Compound, Symmetry, Theory, Result, observed
MgO2, I4/mcm, r2SCAN+rVV10, crystal density 3.65 g cm⁻³; energy relative to competing phases 321 meV per atom; cohesive energy per atom 4.22 eV/atom, "MgO2 (Pa-3): density 3.3 g/cm³, cohesive energy 303.6 kcal/mol (single crystal, atomization enthalpy at 298.15 K)"
OsSbS, P21/c, DFT-r2SCAN, crystal density 10.21 g cm⁻³; energy relative to competing phases -56 meV per atom; cohesive energy per atom 4.87 eV/atom, "density 10.35 g/cm³ (arsenopyrite type, 298 K, X-ray density)"
LiAlCrVO₇, #5, DFT-r2SCAN, crystal density 3.36 g cm⁻³; cohesive energy per atom 5.50 eV/atom, -
yttrium nickel boride YNi₂B₂, #15, DFT-PBE, crystal density 6.21 g cm⁻³; energy relative to competing phases -24 meV per atom; cohesive energy per atom 5.81 eV/atom; DOS at EF 0.49 per eV per atom, -
Ti2Br3F3, Amm2, r2SCAN+rVV10, crystal density 3.61 g cm⁻³; energy relative to competing phases 44 meV per atom; cohesive energy per atom 4.63 eV/atom, -
Cs₃NiO₂(O₂)₂, #1, r2SCAN+U, crystal density 4.00 g cm⁻³, -
strontium calcium antimonide SrCa₄Sb₄, #64, r2SCAN+rVV10, crystal density 4.31 g cm⁻³; cohesive energy per atom 3.62 eV/atom, -
NiCrO4, Cmcm, r2SCAN+U, crystal density 4.18 g cm⁻³; energy relative to competing phases -110 meV per atom, -